NiCr2S4(001) surface in #12, slab thickness = 10.3 Å; DFT (PBEsol); E_vac − EF: 5.3 eV